Simulation summary

Crystal & Symmetry & Case & Functional & Result \\
\hline
Co1 Fe3 & #123 & - & r²SCAN, at 300 K with vibrations & mean atomic volume at room temperature (r²SCAN, lattice vibrations included) 11.59 A^3/atom \\
Ca1 Li2 Se4 Si1 & #121 & - & r2SCAN meta-GGA & crystallographic density D$_x$ 3.66 g cm⁻³; formation energy ΔE$_{cp}$ relative to the most competing phases 17 meV atom⁻¹; crystal binding energy relative to isolated atoms 3.83 eV per atom \\
Ba5 O1 S4 & #79 & (130) facet & r2SCAN meta-GGA & ionization energy 4.20 eV \\
NbFe & R-3m & - & r2SCAN meta-GGA & calculated VBM–CBM gap 0.00 eV \\